Calculated properties

LDA gives Mg1 O6 Sn5 (P4mm, #99) a hole mass (harmonic mean over directions) of 1.605 m_e.

PBEsol predicts that Ti2Sn3O10 (P-421m) has a hole mass (harmonic mean over directions) of 2.395 m_e.

r²SCAN predicts that Al3 As1 In3 Sb5 (Pmm2, #25) has a hole mass (harmonic mean over directions) of 0.129 m_e.

PBE+D3(BJ) predicts that Al2 B2 S7 Sr1 (R32, #155) (remark: doubtful) has a hole mass (harmonic mean over directions) of 3.742 m_e.

r2SCAN+rVV10 gives BaSrTi₂O₆ (BST50) (Amm2, #38) (remark: doubtful) a hole mass (harmonic mean over directions) of 1.205 m_e.

AM05 gives Ge2 Hf1 O8 Zr1 (C2/m, #12) (+1% uniaxial strain along [010]) a hole mass (harmonic mean over directions) of 1.726 m_e.

PBE+D3(BJ) gives Mo1 S4 Se4 W3 (Pm, #6) (+1.5% uniaxial strain along [010], other dimensions held) a hole mass (harmonic mean over directions) of 0.754 m_e, an energy relative to the unstrained cell of 2.638 meV/atom and a uniaxial stress, positive in tension of 3.112 GPa.

PBE+D3 predicts that ordered In₀.₅Ga₀.₅P (Cm, #8) has a hole mass (harmonic mean over directions) of 0.165 m_e.

mBJ gives Ga2 In1 N3 (R3, #146) (+1.6% uniaxial strain along [0001], other dimensions held) a hole mass (harmonic mean over directions) of 0.514 m_e.

PBE gives ordered Hf₀.₅Ti₀.₅O₂ (Pc, #7) (-1% uniaxial strain along [100]) (remark: doubtful) a hole mass (harmonic mean over directions) of 2.598 m_e.

PBEsol gives Ca1 Cd2 P2 (P3̄m1, #164) (+2% biaxial strain in the (0001) plane, other dimensions held) a hole mass (harmonic mean over directions) of 0.375 m_e, an energy relative to the unstrained cell of 8.059 meV/atom and a mean in-plane stress, positive in tension of 3.100 GPa.

r²SCAN predicts that Ba4 In1 Nb1 O8 (C2/m, #12) (at 6 GPa) (remark: doubtful) has a hole mass (harmonic mean over directions) of 1.620 m_e.

PBEsol predicts that HfO₂ (hafnium oxide) (P4₂/nmc, #137) (-1.5% biaxial strain in the (001) plane) (remark: doubtful) has a hole mass (harmonic mean over directions) of 1.162 m_e.

LDA gives Ca2 Cl7 Cs3 (I4/mmm, #139) (on the lattice of Rb3Ca2Cl7) (remark: doubtful) a hole mass (harmonic mean over directions) of 2.101 m_e.

PBE gives Cs2AgInCl6 double perovskite (Fm-3m) (+4.5% biaxial strain in the (001) plane) a hole mass (harmonic mean over directions) of 0.928 m_e, an energy relative to the unstrained cell of 6.558 meV/atom and a mean in-plane stress, positive in tension of 0.657 GPa.

GFN1-xTB (tight binding) predicts that B6 N5 P1 (R32, #155) (remark: doubtful) has a hole mass (harmonic mean over directions) of 0.710 m_e.